{"formula": "In5P3AsSb", "sg": "R3m", "case": "(11-20) surface, 4.3 Å film", "xc": "PET-MAD-S 1.6 (machine-learned potential)", "surface energy σ [J m-2]": 0.50}
{"formula": "(112̄0)-oriented GaAlN₂ surface", "sg": "P3m1, no. 156", "case": "4.7 Å film", "xc": "DFT-PBEsol", "surface energy σ [J m-2]": 2.21}
{"formula": "(100)-oriented CdO surface", "sg": "P4₂/mnm, no. 136", "case": "6.1 Å film", "xc": "PBE+D3", "remark": "doubtful: it includes the strain energy of another functional's geometry", "surface energy σ [J m-2]": 0.80, "measured": "CdO (Fm-3m): mean surface energy = 0.5 J/m² (rough surface enthalpy from heat of dissolution of powder, heat of solution calorimetry)"}
{"formula": "(112̄0)-oriented AgAuSSe surface", "sg": "R3m, no. 160", "case": "6.0 Å film", "xc": "PET-OMat-S (machine-learned potential)", "surface energy σ [J m-2]": 0.04}
{"formula": "(110)-oriented B2 CsI surface", "case": "6.4 Å film", "xc": "PET-OMat-S (machine-learned potential)", "surface energy σ [J m-2]": 0.09}
{"formula": "(100)-oriented NbSiAs surface", "sg": "P4/nmm, no. 129", "case": "8.7 Å film", "xc": "r2SCAN+D3(BJ)-ATM", "surface energy σ [J m-2]": 2.23}
{"formula": "WGeSn", "sg": "C2/m", "case": "(100) surface, 17.3 Å film", "xc": "DFT (r2SCAN)", "remark": "doubtful: it includes the strain energy of another functional's geometry", "surface energy σ [J m-2]": 1.15}
{"formula": "(112̄0)-oriented Zr₂CN surface", "sg": "R3̄m, no. 166", "case": "9.8 Å film", "xc": "MACE-MPA-0 (machine-learned potential)", "surface energy σ [J m-2]": 2.81}
{"formula": "(110)-oriented NiAg₂Al₅ surface", "sg": "Pmm2, no. 25", "case": "4.7 Å film", "xc": "EAM (force field)", "surface energy σ [J m-2]": 1.04}
{"formula": "(112̄0)-oriented Au₃AgIn surface", "sg": "P3m1, no. 156", "case": "9.2 Å film", "xc": "DFT (LDA)", "remark": "doubtful: it includes the strain energy of another functional's geometry", "surface energy σ [J m-2]": 1.07}
{"formula": "(110)-oriented TiCoBi surface", "sg": "F4̄3m, no. 216", "case": "10.5 Å film", "xc": "LAK", "remark": "doubtful: it includes the strain energy of another functional's geometry", "surface energy σ [J m-2]": 1.31}
{"formula": "(101̄0)-oriented Mg₂ZnO₃ surface", "sg": "P3̄m1, no. 164", "case": "10.4 Å film", "xc": "DFT-PBEsol", "surface energy σ [J m-2]": 2.66}